Calculated properties

With r2SCAN meta-GGA, we obtain for Fe₆Sr₃BaO₁₂Te₂ (C2/m) a density of 4.09 g/cm³, an energy above competing phases of 22 meV/atom and a cohesive energy of 5.13 eV/atom.

With r2SCAN meta-GGA, we obtain for Nb3CrMn2AlSi2 (Amm2) a bulk modulus of 155 GPa.

Calculations on CuSr₄O₅ (Immm) with HSE06 hybrid DFT yield a volume of 15.6 Å³/atom.

With r2SCAN meta-GGA, we obtain for BaFeSn (P63/mmc) a density of 5.41 g/cm³, an energy above competing phases of 405 meV/atom, a cohesive energy of 3.48 eV/atom and a states at Fermi level of 0.12 per eV per atom.

Calculations on Mn₃HTe₂Br (P222₁) with HSE06+D3 yield a calculated band gap of 1.24 eV.

Calculations on a (101̄1) slab of Al₄Cu₃Mn (R3̄m) with r2SCAN meta-GGA yield a surface energy of 1.43 J/m2.

Calculations on Ca4P2Se (I-42d) with r2SCAN meta-GGA yield a net moment of 0.00 μB/atom.

With r2SCAN+rVV10, we obtain for Cr₃CaCs₄I₁₂ (Im3̄) a bulk modulus of 21 GPa.

With r2SCAN meta-GGA, we obtain for indium disilicate (In₂Si₂O₇) (C2/m) an electronic permittivity by r2SCAN of 3.22.

Calculations on a (110) slab of L21 AlTaFe₂ (spin-unpolarized) with r2SCAN meta-GGA yield a work function of 4.64 eV.

Calculations on NiFe (R3̄m) with r2SCAN meta-GGA yield a density of 8.48 g/cm³, an energy above competing phases of 107 meV/atom, a cohesive energy of 4.66 eV/atom and a states at Fermi level of 0.92 per eV per atom. Measurements on NiFe (tetrataenite, P4/mmm) find a density of 8.275 g/cm³ (calculated from cell).

Calculations on Ba₂PF (Pbca) with r2SCAN meta-GGA yield an energy of formation of -2.34 eV/atom.

With r2SCAN+U, we obtain for FeMnF₅ (P1̄) an energy of formation of -2.75 eV/atom.

With r2SCAN+rVV10, we obtain for NbSc₂LaS₆ (R3̄m) a calculated least direct gap of 0.43 eV.

With r2SCAN+rVV10, we obtain for SO (P1) an energy of formation of -0.79 eV/atom.

Calculations on IrRhPtBiO₆ (Cccm) with r2SCAN meta-GGA yield an energy of formation of -0.93 eV/atom.